| Formula | Symmetry | Method | Remark | Result |
|---|---|---|---|---|
| Bi1 Li1 O6 Ti2 | P4mm | LDA+U | doubtful: it relaxed to a cell whose proportions differ from the given one's by over 8% | C44 -29.62 GPa |
| ordered Mo₀.₅W₀.₅Te₂ | Pmm2 | DD-PBE0 | - | calculated bandgap energy 1.4 eV |
| Au1 Ba1 Ga3 | I4mm | r2SCAN+SOC | - | V/N 23 Å³ per atom |
| Bi1 Cl4 Sc3 Se4 | Cm | LDA | - | hole effective mass (harmonic mean over directions) 2.179 m_0 |
| Ge1 Ti1 | P4/mmm | PBEsol+SOC | - | calculated bandgap energy 0.0 eV |
| Ca3BAsO3 | P63/mmc | PBEsol | - | hole effective mass (harmonic mean over directions) 0.714 m_0; Hill shear modulus 45.99 GPa; Young's modulus (Voigt–Reuss–Hill average) 112.6 GPa; C11 161.1 GPa; C12 43.35 GPa |
| Pd5 Pt1 V2 | I4/mmm | HSE03 | not the ground state | net spin moment 0.4 μB/atom |
| Al1 As4 B1 Ga2 | R3m | GFN1-xTB (tight binding) | - | C44 28.27 GPa; ν_VRH 0.315; empirically estimated Vickers hardness 4.805 GPa; polycrystalline longitudinal sound velocity 4.958 km s⁻¹; transverse elastic wave velocity in the polycrystal 2.577 km s⁻¹; θD from elastic constants 312.9 K |
| As2 Ca1 Cu2 Sr1 | P3̄m1 | PBEsol | - | V/N 20 Å³ per atom |
| Ge1 Ni1 O3 | R3̄ | RPA@r2SCAN | - | ΔEf -1.6 eV atom⁻¹ |
| Ag1 Cd2 In1 Se4 | Cm | r2SCAN+D3(BJ)-ATM | - | calculated bandgap energy 0.2 eV |
| Bi1 O1 Se1 | I4/mmm | SCAN | - | calculated bandgap energy 0.5 eV |